First-principles data

harmonic transition-state theory on rev-vdW-DF2 predicts that the dissociation of adsorbed MoCl$_{4}$ into adsorbed MoCl$_{3}$ and Cl on Mo(111) (remark: this method missed its lab check on barriers; it probably has a faster way to split; the saddle is mainly another motion than the bond's breaking; further bonds break past the saddle) has a log10 of the rate constant of the forward reaction in s⁻¹ at 200 °C of 11.5, a log10 of the rate constant of the forward reaction in s⁻¹ at 300 °C of 11.6, a log10 of the rate constant of the forward reaction in s⁻¹ at 400 °C of 11.7, a log10 k$_{b}$ (s⁻¹ per site, unit coverages) at 300 °C of -7.3 and a log10 γ at 300 °C, γ = reaction probability per gas-surface collision of 0.0.